WReS3Se, sheet by PBEsol (remark: doubtful) -> work function φ 4.46 eV
Ge3Si3N8 (space group C2), +3% shear strain between [010] and [001] by LDA -> E_strain 5.210 meV/atom, τ_shear 5.441 GPa